First-principles data

| compound | symmetry | case | measured | functional | remark | result |
|---|---|---|---|---|---|---|
| gold zinc tin germanide Au3Zn3SnGe | No. 6 | - | - | rSCAN | - | density of states within about 0.2 eV of the Fermi level 0.293 states/eV per atom |
| strontium nickel arsenide SrNi2As2 | No. 139 | +2.4% equibiaxial strain in (001) | - | DFT (LDA) | - | density of states within about 0.2 eV of the Fermi level 0.558 states/eV per atom |
| zirconium titanium nitride Zr2TiN3 | No. 164 | - | - | revPBE | - | density of states within about 0.2 eV of the Fermi level 0.342 states/eV per atom |
| MoReSe3Te | P3m1 | at 3 GPa | - | DFT-r2SCAN | - | density of states within about 0.2 eV of the Fermi level 0.365 states/eV per atom; spin polarisation near the Fermi level 75.54 %; largest spin moment on one atom 0.955 μB |
| Li4Rh2HgSi | R3m | - | - | DFT-r2SCAN | - | density of states within about 0.2 eV of the Fermi level 0.360 states/eV per atom |
| Zn2SeTe | P-6m2 | - | - | WC | - | density of states within about 0.2 eV of the Fermi level 0.224 states/eV per atom; mean Fermi velocity 5.675 10⁵ m/s |
| Cu-Al compound CuAl3 | No. 194 | - | - | DFT-PBEsol | - | density of states within about 0.2 eV of the Fermi level 0.423 states/eV per atom |
| Ag-Ga compound AgGa | No. 221 | - | - | DFT-PBEsol | - | density of states within about 0.2 eV of the Fermi level 0.362 states/eV per atom; elastic constant C11 75.87 GPa; elastic constant C12 87.27 GPa; elastic constant C44 4.60 GPa |
| hafnium zirconium titanium silicide HfZrTi2Si4 | No. 47 | - | - | DFT-PBEsol | - | density of states within about 0.2 eV of the Fermi level 0.552 states/eV per atom |
| TaNb2CO2 | Cm | +1.5% uniaxial strain along [010] | - | DFT-PBE | - | density of states within about 0.2 eV of the Fermi level 0.523 states/eV per atom; energy relative to the unstrained cell 2.435 meV/atom; uniaxial stress, positive in tension 4.776 GPa |
| CuPt-ordered In2AsSb | No. 160 | +1.6% equibiaxial strain in (11-20) | - | DFT-PBE | doubtful | density of states within about 0.2 eV of the Fermi level 0.034 states/eV per atom |
| Cu2ScPd | P4/mmm | - | - | DFT-PBE | - | density of states within about 0.2 eV of the Fermi level 0.852 states/eV per atom; mean Fermi velocity 3.034 10⁵ m/s |
| Ru-Ni-Cu compound RuNiCu2 | No. 8 | - | - | DFT-r2SCAN | - | density of states within about 0.2 eV of the Fermi level 0.807 states/eV per atom; mean Fermi velocity 2.494 10⁵ m/s; spin polarisation near the Fermi level -47.75 %; largest spin moment on one atom 0.646 μB |
| Ag2MnSnS4 | I-42m | +2% biaxial strain in the (001) plane | - | DFT (LDA) | doubtful | density of states within about 0.2 eV of the Fermi level 0.150 states/eV per atom; spin polarisation near the Fermi level 24.05 % |
| HfCo2Si | P4/mmm | +1% uniaxial strain along [110] | - | DFT-PBE | - | density of states within about 0.2 eV of the Fermi level 0.709 states/eV per atom |
| barium bismuth telluride Ba2Bi2Te5 | No. 164 | using the Pb2Bi2Te5 cell parameters | - | rVV10 | - | density of states within about 0.2 eV of the Fermi level 1.162 states/eV per atom |
| Hf2Zr2C3N | No. 160 | - | - | AM05 | - | density of states within about 0.2 eV of the Fermi level 0.161 states/eV per atom |
| strontium manganese bismuth oxide SrMn2BiO6 | No. 107 | - | - | PBEsol+U | - | density of states within about 0.2 eV of the Fermi level 0.103 states/eV per atom; spin polarisation near the Fermi level 100 %; largest spin moment on one atom 3.544 μB |
| hcp Cd | - | - | - | DFT (LDA) | - | density of states within about 0.2 eV of the Fermi level 0.208 states/eV per atom; Drude plasma energy (mean over directions) 8.265 eV; Drude plasma energy (in the basal plane) 7.907 eV; Drude plasma energy (along c) 8.939 eV; resistivity times mean free path, ρλ (mean over directions) 11.71 10⁻¹⁶ Ω m²; resistivity times mean free path, ρλ (in the basal plane) 12.37 10⁻¹⁶ Ω m² |
| copper oxide CuO | No. 136 | - | - | DFT-r2SCAN | - | density of states within about 0.2 eV of the Fermi level 0.989 states/eV per atom |
| FeNi | Pm-3m | on the lattice of FePd | unstrained Fe0.5Ni0.5 (alloy, Fm-3m): ordered moment 2.54 μB (single crystal, for Fe, 300 K, disordered, neutron scattering) | WC | - | density of states within about 0.2 eV of the Fermi level 1.859 states/eV per atom; mean Fermi velocity 2.388 10⁵ m/s; spin polarisation near the Fermi level -79.98 %; largest spin moment on one atom 3.066 μB |
| SnSi2 | P3m1 | on the lattice of GeSi2 | - | DFT-PBE | - | density of states within about 0.2 eV of the Fermi level 0.083 states/eV per atom |
| Cu5S2Se2Te | No. 160 | - | - | RPBE | - | density of states within about 0.2 eV of the Fermi level 0.940 states/eV per atom |
| Co-Au-Ga-Al compound CoAuGa2Al2 | No. 166 | - | - | DFT-r2SCAN | - | density of states within about 0.2 eV of the Fermi level 0.486 states/eV per atom |
| Ru-Ir compound RuIr | No. 187 | ε_biax = +1% in the (10-10) plane, all other strains zero | - | DFT-PBEsol | - | density of states within about 0.2 eV of the Fermi level 0.903 states/eV per atom; mean Fermi velocity 5.448 10⁵ m/s; energy relative to the unstrained cell 7.405 meV/atom; mean in-plane stress, positive in tension 8.520 GPa |
| RuSn2 | I4/mcm | at 20 GPa | - | DFT-PBEsol | - | density of states within about 0.2 eV of the Fermi level 0.560 states/eV per atom |
| yttrium ruthenium silicide YRu2Si2 | No. 139 | pressure: 12 GPa | - | DFT-PBEsol | - | density of states within about 0.2 eV of the Fermi level 0.498 states/eV per atom |
| titanium tantalum niobium carbide TiTa2NbC4 | No. 10 | uniaxial [010] strain of +0.8% | - | DFT-PBE | - | density of states within about 0.2 eV of the Fermi level 0.330 states/eV per atom; energy relative to the unstrained cell 1.120 meV/atom; uniaxial stress, positive in tension 4.014 GPa |
| CaMnFeP2 | I-4m2 | +2% biaxial strain in the (001) plane | - | DFT-PBEsol | - | density of states within about 0.2 eV of the Fermi level 0.799 states/eV per atom; energy relative to the unstrained cell 9.975 meV/atom; mean in-plane stress, positive in tension 5.684 GPa |
| PtNi3GeSi3 | No. 6 | uniaxial [100] strain of +1.5% | - | DFT-r2SCAN | - | density of states within about 0.2 eV of the Fermi level 0.270 states/eV per atom |
| MnP-type NiSi | - | - | - | DFT-r2SCAN | - | density of states within about 0.2 eV of the Fermi level 0.251 states/eV per atom |
| SiSn | No. 8 | ε_biax = +2% in the (010) plane, all other strains zero | - | DFT-PBE | - | density of states within about 0.2 eV of the Fermi level 0.068 states/eV per atom; energy relative to the unstrained cell 8.703 meV/atom; mean in-plane stress, positive in tension 2.337 GPa |